Simulation summary

- Zn2(TeO3)Br2 [Pccn], Br vacancy hopping, ion charge: -1, path: the easiest that leads in all three directions: r2SCAN+rVV10 on a learned potential's paths 3D migration barrier 3.87 eV
- La2PdCu(001) surface [Amm2], terminated by La over Pd and, on the other side, terminated by La over Cu: DFT (r2SCAN) mean surface excess energy per unit area 0.69 J m-2, average isotropic surface stress (positive = tensile) 1.2 N/m
- Cu2FeSnSe4 [I-42m]: DFT (r2SCAN) shortest Cu–Se bond length 2.41 angstrom, shortest Fe–Se bond length 2.44 angstrom, shortest Sn–Se bond length 2.60 angstrom
- 6H-zinc sulfide [P6_3mc], Cu on the Zn site, growth environment in which the defect forms most readily, lattice site 2b (1/3, 2/3, 0.83): r2SCAN with HSE06 band edges (remark: further charges may be stable) formation energy with the Fermi level at midgap 0.04 eV
- InSe3 [P1], H at an interstitial site: r2SCAN+rVV10 with HSE06 band edges (remark: further charges may be stable) (-/+) level relative to the valence band maximum 1.09 eV, (-/+) level's depth below the conduction band minimum 0.31 eV
- Ca3SiO [Pnma], O on the Si site: hybrid DFT (HSE06) (remark: further charges may be stable) (0/+) level relative to the valence band maximum 0.38 eV, donor ionization energy (0/+) 0.24 eV
- SrSc2(SeO3)4 [P-1], vacant O site, Wyckoff 2i, x = 0.15, y = 0.65, z = 0.9, growth conditions giving the defect its lowest formation energy: r2SCAN with HSE06 band edges (remark: further charges may be stable) charge-state +2 formation energy (E_F at the VB maximum) -2.52 eV, charge-state +1 formation energy (E_F at the VB maximum) -0.56 eV, charge-state 0 formation energy (E_F at the VB maximum) 1.93 eV
- Ba3Y2WO9(10-11) surface [P-3m1], terminated by Y over 2 O, from the bulk band edges: DFT (r2SCAN) ionisation energy 3.9 eV
- Ag2ZnSiTe4 [I-4], interstitial H: r2SCAN+rVV10 with HSE06 band edges (-/+) level relative to the valence band maximum 0.53 eV, (-/+) level's depth below the conduction band minimum 1.03 eV
- zinc tungstate [P2/c], H at an interstitial site: r2SCAN with HSE06 band edges (remark: further charges may be stable) emission linewidth at 300 K for hole capture by the 0 charge state 0.64 eV
- molybdenum trioxide(010) surface [Pc], terminated by O over half a plane of O and O: r2SCAN+rVV10 mean of the two principal surface stresses (tension positive) -1.7 N/m
- RbTlPbS2 [C2/m]: r2SCAN+rVV10 heat of formation -0.7 eV per atom
- WMo [P4/nmm], (100) surface, ending in WMo over WMo: DFT (r2SCAN) mean of the two principal surface stresses (tension positive) 3.7 N/m
- Ca3Pt4Si4(011) surface [Immm], terminated by half a plane of Ca over Ca and Pt: DFT (r2SCAN) mean of the two principal surface stresses (tension positive) 1.0 N/m
- Sc2Ge1.8Si0.2O7 [C2/m], disordered solid solution: hybrid DFT (HSE06) calculated band-gap energy 6.4 eV
- CsKZrS3 [C2/c], Cr on the Zr site: r2SCAN+rVV10 with HSE06 band edges (remark: further charges may be stable) number of unpaired spins in charge state +2 2, number of unpaired spins in charge state 0 2, number of unpaired spins in charge state -1 3, number of unpaired spins in charge state -2 4